Simulation summary

compound, symmetry, theory, shear elastic modulus [GPa], elastic modulus (E) [GPa], Poisson's coefficient ν, calculated density [g/cc], modulus of hydrostatic compression [GPa], elastic anisotropy (universal index), measured
Mg3Si2As4, No. 15, r²SCAN, 33.0, 83.2, 0.26, 3.87, 57.6, 0.68, -
MoAl5, No. 182, r²SCAN, 106, 252, 0.19, 4.22, 133, 0.04, MoAl5 (phase not stated): density = 3.981 g/cm³ (X-ray)
Fe4Pt5Zn, No. 123, r²SCAN, 85.7, 227, 0.32, 15, 214, 0.62, -
C6H11NO, C2/c, r²SCAN+rVV10, 3.4, 9.2, 0.37, 1.23, 11.3, 2.1, -
Mn6Ga29, No. 2, r²SCAN, 51.9, 127, 0.23, 6.70, 77.1, 0.08, -
VNiAs, No. 189, r²SCAN, 77.0, 198, 0.29, 7.71, 156, 0.05, -
CaY2GaO, No. 123, r²SCAN, 57.8, 140, 0.21, 4.86, 80.1, 0.04, -
LaMgAg2, R-3m, r²SCAN, 20.7, 55.4, 0.33, 6.54, 54.1, 0.56, -